C22H30Cl4N8Pd [P-1]
functional: r2SCAN+rVV10
palladium 4d occupation number per atom: 8.8
Pd 4d-band center vs. VBM (occupied states): -1.38 eV
carbon 2p occupation number per atom: 2.8
C 2p-band center vs. VBM (occupied states): -5.53 eV
nitrogen 2p occupation number per atom: 3.3
N 2p-band center vs. VBM (occupied states): -4.55 eV

RbSbS2 [P-1]
functional: r2SCAN+rVV10
avg. Bader charge (Rb): 0.82 e
avg. Bader charge (Sb): 1.17 e
avg. Bader charge (S): -0.99 e

NbW2Ir3 [P4/mmm]
functional: r2SCAN
unscreened plasma energy of the conduction electrons: 7.19 eV
minimum unscreened ħω_p over polarizations: 5.73 eV
solar absorptance αs (opaque): 38 %
visible light transmittance of a 10 nm film: 13 %
spectral width of the hyperbolic regime: 0.00 eV
mean interband ε″ (800–2500 nm): 19

Y3IrGa5 [P-62m]
functional: r2SCAN
gallium 4p occupation number per atom: 2.3
centre of gravity of the occupied Ga 4p states with respect to the Fermi energy: -2.68 eV

Al4Cr2O9 [P-3c1]
functional: r2SCAN+U
magnetic moment: 0.00 μB per atom

BaBi4O6Cl2 [I4/mmm]
functional: r2SCAN+rVV10
Fermi-level density of states g(EF) in the presence of SOC: 0.10 per eV per atom

Ag5PS4Cl2 [Amm2]
functional: r2SCAN
hole effective mass along [010]: 0.66 mₑ
c-axis hole effective mass: 2.6 mₑ
hole effective mass along a: 5.0 mₑ

Pd6Au5Zn [Cmmm]
functional: r2SCAN
palladium 4d occupation number per atom: 9.5
centre of gravity of the occupied Pd 4d states with respect to the Fermi energy: -2.13 eV
gold 5d occupation number per atom: 9.7
centre of gravity of the occupied Au 5d states with respect to the Fermi energy: -3.78 eV
zinc 3d occupation number per atom: 10
centre of gravity of the occupied Zn 3d states with respect to the Fermi energy: -6.86 eV

Ba2Sn2Bi [Cmmm]
functional: r2SCAN+rVV10
barium 5p occupation number per atom: 6.0
centre of gravity of the occupied Ba 5p states with respect to the Fermi energy: -14.03 eV
tin 5s occupation number per atom: 1.6
centre of gravity of the occupied Sn 5s states with respect to the Fermi energy: -7.30 eV
tin 5p occupation number per atom: 3.2
bismuth 6s occupation number per atom: 1.9

Sc2ZrIr2 [P-3m1]
functional: r2SCAN
ratio of absorption cross-section to particle volume for a small sphere suspended in water at wavelengths of 400 to 700 nm: 13 μm²/μm³
ratio of absorption cross-section to particle volume for a small sphere suspended in water at wavelengths of 700 to 1350 nm: 6.1 μm²/μm³

BaMgPt2Ga [I-4m2]
functional: r2SCAN
Bader volume averaged over Ba sites: 24.7 Å3
Bader volume averaged over Mg sites: 6.2 Å3
Bader volume averaged over Pt sites: 30.4 Å3
Bader volume averaged over Ga sites: 17.0 Å3

ScMn2Ge2 [I4/mmm]
functional: r2SCAN
magnetic moment: 0.00 μB per atom

BaAg6Au6 [Immm]
functional: r2SCAN
principal EFG component Vzz at the Ba site: 2.40 ×10²¹ V/m²
Ba quadrupolar asymmetry parameter ηQ: 0.07
absolute value of eQV_zz/h at the barium nucleus: 13.7 MHz
max. NQR freq. (Ba): 6.86 MHz

RbAg3Cd(CN)6 [P312]
functional: r2SCAN
rubidium 4p occupation number per atom: 6.0
Rb 4p-band center vs. VBM (occupied states): -9.40 eV
silver 4d occupation number per atom: 9.7
Ag 4d-band center vs. VBM (occupied states): -2.73 eV
cadmium 4d occupation number per atom: 9.9
Cd 4d-band center vs. VBM (occupied states): -6.72 eV

La2CoIr4P3 [P-4m2]
functional: r2SCAN
plasma frequency ωp: 2.47 eV
root mean square (RMS) electron velocity on the Fermi surface: 2.94 ×10⁵ m/s
ρλ: 27.4 ×10⁻¹⁶ Ω m²
ħω_p,min: 1.40 eV
maximum plasma frequency: 2.86 eV
ρλ product along the best axis: 21.2 ×10⁻¹⁶ Ω m²

Pd2GaAl2 [P-3m1]
functional: r2SCAN
absolute value of eQV_zz/h at the gallium nucleus: 49.6 MHz
max. NQR freq. (Ga): 24.8 MHz
principal EFG component Vzz at the Al site: -2.29 ×10²¹ V/m²
Al quadrupolar asymmetry parameter ηQ: 0.00
absolute value of eQV_zz/h at the aluminum nucleus: 8.12 MHz
max. NQR freq. (Al): 2.43 MHz

Zr8MnGa2 [Immm]
functional: r2SCAN
resistivity–mean free path product along the worst axis: 37.6 ×10⁻¹⁶ Ω m²

Fe3Ru [P4/mmm]
functional: r2SCAN
shortest Fe–Fe distance: 2.50 Å
dNN(Fe–Ru): 2.55 Å

MnPS3 [P-31m]
functional: r2SCAN+rVV10
principal EFG component Vzz at the S site: 17.6 ×10²¹ V/m²
S quadrupolar asymmetry parameter ηQ: 0.08
absolute value of eQV_zz/h at the sulfur nucleus: 29.5 MHz
max. NQR freq. (S): 14.8 MHz

Y2Mn3Si5 [Cm]
functional: r2SCAN
yttrium 4d occupation number per atom: 2.3
centre of gravity of the occupied Y 4d states with respect to the Fermi energy: -2.95 eV
manganese 3d occupation number per atom: 6.0
centre of gravity of the occupied Mn 3d states with respect to the Fermi energy: -2.21 eV
silicon 3p occupation number per atom: 2.9
centre of gravity of the occupied Si 3p states with respect to the Fermi energy: -3.74 eV

ordered Ta0.75Nb0.25Zn2 [P3m1]
functional: r2SCAN
Bader volume averaged over Ta sites: 17.2 Å3
Bader volume averaged over Nb sites: 16.3 Å3
Bader volume averaged over Zn sites: 13.4 Å3

Sn2SiS4 [P2_1/m]
functional: r2SCAN+rVV10
m*_DOS (electrons): 1.1 mₑ
effective density of states in the conduction band at room temperature: 2.9e+19 cm⁻³
CB1–CB2 separation: 0.58 eV
hole mass: 0.60 mₑ
hole DOS effective mass: 0.94 mₑ
effective density of states at the valence band edge at room temperature: 2.3e+19 cm⁻³

Na2TlSbCl6 [R3]
functional: HSE06
computed lowest direct bandgap: 4.17 eV
computed E_gap with SO coupling: 3.71 eV
computed Eg^dir (with SOC): 3.75 eV

C20H14 [P2_1]
functional: r2SCAN+rVV10
Bader volume averaged over C sites: 11.5 Å3
Bader volume averaged over H sites: 6.4 Å3

K2LiNp2S6 [C2/m]
functional: r2SCAN+rVV10
avg. Bader charge (K): 0.82 e
avg. Bader charge (Li): 0.91 e
avg. Bader charge (Np): 2.04 e
avg. Bader charge (S): -1.11 e

CsKMoBr6 [P312]
functional: r2SCAN+U+rVV10
dNN(Mo–Br): 2.56 Å
dNN(K–Br): 3.25 Å
dNN(Cs–Br): 3.53 Å

Ba2CoZn4 [I4/mmm]
functional: r2SCAN
cell volume per atom: 27.3 Å^3/atom

LaCu2InSi [P4/nmm]
functional: r2SCAN
Re(ε) at 633 nm: 2.0
imaginary permittivity ε″ at 633 nm: 16

CrMnCo2 [P4/mmm]
functional: r2SCAN
magnetic moment: 0.69 μB per atom

Ca6As2NS [P2_1/c]
functional: r2SCAN
calcium 3d density of states at the Fermi energy per eV per calcium atom: 0.22
arsenic 4s density of states at the Fermi energy per eV per arsenic atom: 0.014
arsenic 4p density of states at the Fermi energy per eV per arsenic atom: 0.061
nitrogen 2p density of states at the Fermi energy per eV per nitrogen atom: 0.020
sulfur 3p density of states at the Fermi energy per eV per sulfur atom: 0.022

YAm3Ti4O12 [P1]
functional: r2SCAN+U
formation energy from the elements: -3.40 eV/atom

Mg6AuZn2 [P-3m1]
functional: r2SCAN
Fermi-level density of states g(EF) in the presence of SOC: 0.28 per eV per atom